Computed values

Crystal  Space group  Theory  Magnetization M [Bohr magnetons per atom]
NbTa2Fe3  P4/mmm  DFT-HSE06  0.53
MnCdAl2  I4/mmm  MS-B86bl  0.00